Simulation summary

hexagonal GaN, gallium vacancy defect adjacent to an arsenic dopant on a nitrogen site
functional: HSE06
remark: As_N–v_Ga(0) can rearrange into a lower defect; As_N–v_Ga can rearrange into a lower defect; shallow levels aren't counted
most positive stable net charge: 0 e